DFT results

DFT-PBE gives rhombohedral Cu₂OS (R3̄m) a DOS near EF (about ±0.2 eV) of 0.533 states/eV per atom and an avg. Fermi velocity vF of 4.723 10⁵ m/s.
DFT-PBEsol predicts that cubic magnesium oxide MgO (F4̄3m) has a mass density of 2.794 g/cm^3, a mean distance to the closest neighbouring atom of 1.981 Å, a cell length a of 4.576 Å and a closest interatomic contact involving magnesium of 1.981 Å. Experiment gives MgO (periclase, Fm-3m) a density of 3.58 g/cm³ (298 K).